DFT results

crystal  case  method  remark  core-hole screening contribution to the Zn 2p3/2 BE shift relative to the substrate signal [eV]
hydroxylated wurtzite ZnO(0001) (5.6 bridging OH/nm²)  surface Zn atom (bonded to 4 O; 1.3 Å below the adsorbate-free surface's top heavy atom) beside the adsorbed product of the step O-H* + GaCl3 → O-GaCl2* + HCl, coverage 0.92 per nm²  r2SCAN ΔSCF on r2SCAN+rVV10 geometries  its lab check passed, but had no case like this; the slab has an unscreened polarization field; the product may have lower forms  0.21